First-principles data

Crystal & Space group & Case & Method & Result & measured \\
\hline
magnesium tungsten nitride (Mg3WN4) & Pmn21 & - & Boltzmann equation in r²SCAN & off-diagonal share of the lattice thermal conductivity at 300 K from r2SCAN Boltzmann transport 0.63 %; ratio of κL in the most conductive direction to that in the least conductive at 300 K (Boltzmann transport, r²SCAN) 1.32; smallest eigenvalue of the κL tensor at 300 K (r2SCAN-BTE) 31.51 W/m·K; ⟨Γ/ω⟩ (phonon BTE, r2SCAN, 300 K) 0.66 %; mean phonon thermal conductivity at 300 K calculated with the r2SCAN functional 37.3 W/m·K & - \\
Th-Bi compound Th4Bi3 & I-43d & - & r²SCAN+rVV10 & volume 32 Å^3/atom & - \\
ThO2 & Fm-3m & - & r²SCAN+rVV10 & formation energy -4.2 eV per atom & formation enthalpy -1228 kJ/mol (298 K) \\
AgCuInGaTe4 & I-4 & - & r²SCAN+rVV10 & formation energy -0.3 eV per atom & - \\
double perovskite lanthanum magnesium titanate & - & - & derived from first-order quasi-harmonic phonons in HSE06 (with r²SCAN's k-mesh correction) & HSE06 mismatch in average coefficient of linear thermal expansion at 300 K against a target of 17 × 10⁻⁶/K 8.54 ×10⁻⁶ K⁻¹ & - \\
Heusler Cu2ZrAl & Fm-3m & - & r²SCAN, with independent particles & optical constant k of the film at 365 nm 2.10; real part of the film's complex refractive index at 365 nm 3.26 & - \\
Ta4GeB & P4/mcc & (112) surface & r2SCAN & electron work function 3.9 eV & - \\
Cd3Te2S & P3m1 & gap: HSE06, wavelength: 589, thickness: 500 & r²SCAN with spin-orbit coupling, by independent particles and with the shift to HSE06's gap, at long wavelengths & index of refraction n(λ → ∞) at the independent-particle level with spin-orbit effects 2.62; static-limit birefringence Δn(0) at the independent-particle level (SOC included) 0.023 & - \\
NaSbI4 & C2/m & - & strained cells' levels (r²SCAN, without spin-orbit coupling) & DP constant for holes 1.1 eV & - \\
BiIn3S6 & P21/m & (100) surface & r²SCAN+rVV10 & ionization potential (IP) 6.4 eV & - \\
Ni-Be-Zn compound Ni4BeZn3 & P4/mmm & - & r2SCAN & volume 11 Å^3/atom & - \\
In2TiO5 & Pnma & - & G0W0 from r²SCAN & theoretical Eg,dir − Eg (G0W0, no excitonic effects) 0.03 eV & - \\